{"formula": "N(CH3)2(a) + CH3OH(a) → HN(CH3)2(a) + CH3O(a) on a Mo(321) surface", "xc": "optB88-vdW//rev-vdW-DF2", "remark": "the same calculation in rev-vdW-DF2 missed its lab check", "Ea relative to separately adsorbed reactants [eV]": 0.47}
{"formula": "the reaction CH3C(CH2)(O)C(CH2)CH2* + O* → CH3C(CH2)(O)C(CH)CH2* + OH* on Ru(10-11)", "xc": "rev-vdW-DF2", "remark": "this method missed its lab check", "Ea relative to separately adsorbed reactants [eV]": 1.57}